DFT results

Within GGA-PBEsol, RuCoAl2 (P4/mmm) is found to have an energy of formation of -0.62 eV per atom.
TiVGe2Si2 (F222) was studied in vdW-DF, where its density of states within about 0.2 eV of the Fermi level equals 0.427 states/eV per atom.
CuGaO2 (Cmc21) (+3% biaxial strain in the (010) plane) was studied in rev-vdW-DF2, where its lattice constant a equals 3.298 Å, its lattice constant b equals 5.673 Å, its lattice constant c equals 10.30 Å, its density equals 5.699 g/cm³, its mean distance to the nearest neighbour equals 1.902 Å and its shortest distance from O to its first shell of neighbours equals 1.846 Å. In experiments on unstrained CuGaO2 (R-3m), the density is 6.034 g/cm³ (X-ray).
HfWTi2O8 (No. 6) (+1% (001) biaxial strain, out-of-plane dimension fixed) was studied in SevenNet-0 (machine-learned potential), where its energy relative to the unstrained cell equals 3.054 meV/atom and its mean in-plane stress, positive in tension equals 4.023 GPa.
Within GGA-PBEsol, BaSrTi2O6 (P4mm) (+2% biaxial strain in the (110) plane) is found to have a strain normal to the (110) plane of -1.065 %.
Within GGA-PBEsol, Ni2GeSi (No. 4) (biaxial ε∥ = -1.2%, (001) plane) is found to have a volume of 11.9 Å³ per atom.
Hf2ZrS3Se3 (P3m1) (-1.5% biaxial strain in the (0001) plane) was studied in r2SCAN+D3(BJ), where its energy relative to the unstrained cell equals 5.551 meV/atom and its mean in-plane stress, positive in tension equals -2.512 GPa.
Within MACE-MPA-0 (machine-learned potential), Zr5Te4 (No. 87) is found to have an energy of formation of -0.89 eV per atom.
Within GFN1-xTB (tight binding), C (Fd-3m) (+1.5% biaxial strain in the (001) plane) is found to have a lowest optical phonon at the zone centre (negative if imaginary) of 1288 cm⁻¹.
Mg2Ge (Fm-3m) (on the lattice of Mg2Sn) was studied in PBE+D3, where its Poisson's ratio (Hill average) equals 0.050, its longitudinal speed of sound in a polycrystal equals 4.683 km/s, its transverse speed of sound in a polycrystal equals 3.224 km/s and its elastic Debye temperature equals 355.4 K. In experiments on unstrained Mg2Ge (Fm-3m), the Debye temperature is 492 K (single crystal, from elastic constants).
Within PET-OMat-S+D3(BJ) (machine-learned potential), BeZn2S2Se (No. 156) is found to have an energy of formation of -0.80 eV per atom.
Within PBE+U, SrCr2Mn2O8 (C2/m) is found to have a volume of 10.9 Å³ per atom.
Within GGA-PBEsol, YGaN2 (No. 166) is found to have a mean electron mass of 0.40 electron masses.
4H-SiC (No. 186) (+1.6% (11-20) biaxial strain, out-of-plane dimension fixed) was studied in GGA-PBEsol, where its calculated band gap equals 1.96 eV. As measured, unstrained SiC (4H, P63mc) has a band gap of 3.23 eV (approximate).
Within PBE+D4, LiICl2 (No. 166) (at a pressure of 3 GPa) is found to have a volume of 26.0 Å³ per atom.
Within PET-OMat-S (machine-learned potential), Si4GeSn3 (No. 3) is found to have an energy of formation of 0.14 eV per atom.